DFT results

CuCoCl3I (P1); r²SCAN; magnetic moment 0.7 Bohr magnetons per atom
Ti8Co6PdPt (P2/m); r²SCAN; magnetic moment 0.4 Bohr magnetons per atom
MnPdAu4Ni6 (Pmm2); BEEF-vdW; magnetic moment 0.5 Bohr magnetons per atom
Ti6CoCu5 (001) surface (C2/m), slab thickness = 18.9 Å; DFT-LDA; magnetic moment 0.1 Bohr magnetons per atom
TiVO4 (P21/m); TASK; magnetic moment 0.2 Bohr magnetons per atom
Co2PtNi8 (001) surface (C2/m), slab thickness = 16.1 Å; BEEF-vdW; magnetic moment 0.8 Bohr magnetons per atom
Rb2CrCl4 (100) surface (I4/mmm), slab thickness = 9.9 Å; HSE; magnetic moment 0.6 Bohr magnetons per atom
ZrCo4P2 (P4_2/mnm); HSE; magnetic moment 0.9 Bohr magnetons per atom
Ba3MnN3 (P6_3/m); r²SCAN (remark: doubtful); magnetic moment 0.3 Bohr magnetons per atom
Fe6In2SnPb3 (Imm2); GGA-PBEsol (remark: not the ground state); magnetic moment 0.9 Bohr magnetons per atom
Fe4Rh5Cu (101) surface (P4/mmm), slab thickness = 5.8 Å; r²SCAN; magnetic moment 1.9 Bohr magnetons per atom
Ti4NiZn (P4/mmm), (110) surface, 8.4 Å film; r²SCAN (remark: doubtful); magnetic moment 0.3 Bohr magnetons per atom
Mn2Ga5, (100)-oriented film, about 9 Å thick, with aluminum in place of the outermost gallium; HSE; magnetic moment 0.9 Bohr magnetons per atom
SrRuFeO6 (11-20) surface (P312), slab thickness = 7.6 Å; GGA-PBEsol (remark: doubtful); magnetic moment 0.3 Bohr magnetons per atom
Ru2IrRhCo (C2/c); mBEEF; magnetic moment 0.4 Bohr magnetons per atom
BaCoO3 (Cmcm), (100) surface, 5.7 Å film; HSE; magnetic moment 0.6 Bohr magnetons per atom
Zr2MnRh, (110) film, about 11 Å thick; EV93; magnetic moment 0.2 Bohr magnetons per atom
Co3NiSiGe (Pmn21); r²SCAN; magnetic moment 0.5 Bohr magnetons per atom
Cr2FeAl (F-43m); optB86b-vdW (remark: doubtful); magnetic moment 0.3 Bohr magnetons per atom
1T-CrTe2 (P-3m1), sheet, 1 layer; HSE; magnetic moment 1.0 Bohr magnetons per atom
NiPbF6 (10-10) surface (R-3), slab thickness = 6.0 Å; HISS; magnetic moment 0.2 Bohr magnetons per atom
Ti3VTe8 (R-3m), 2D sheet, 2-layer; rVV10; magnetic moment 0.1 Bohr magnetons per atom
Ti3In, (10-10)-oriented film, about 10 Å thick, with tin in place of the outermost indium; GGA-PBEsol; magnetic moment 0.1 Bohr magnetons per atom
CaLaCo4P4 (101) surface (P4/mmm), slab thickness = 7.1 Å; GGA-PBEsol; magnetic moment 0.0 Bohr magnetons per atom
CeNiBi (F-43m); DFT-LDA; magnetic moment 0.3 Bohr magnetons per atom
Fe4Co3 (100) surface (I4/mmm), slab thickness = 5.6 Å; GGA-PBEsol; magnetic moment 2.3 Bohr magnetons per atom
IrCo5 (P-62m), (10-10) surface, 11.3 Å film; HSE; magnetic moment 1.8 Bohr magnetons per atom
LaFe (11-20) surface (R-3m), slab thickness = 3.9 Å; HSEsol (remark: doubtful: the run may have ended in a false, metastable or unconverged electronic or spin state); magnetic moment 0.8 Bohr magnetons per atom
Mn3Ga2Al2, (100)-oriented film, thickness: approx. 8 Å, indexing: ordered cell; DFT-LDA; magnetic moment 1.1 Bohr magnetons per atom
BaFeTeO6 (P312); r²SCAN (remark: doubtful: the run may have ended in a false, metastable or unconverged electronic or spin state); magnetic moment 0.4 Bohr magnetons per atom
Sr2MnO3F (100) surface (P4/nmm), slab thickness = 5.7 Å; GGA-PBEsol (remark: not the ground state); magnetic moment 0.6 Bohr magnetons per atom
Co4PtNi8 (100) surface (C2/m), slab thickness = 3.9 Å; HSE; magnetic moment 1.3 Bohr magnetons per atom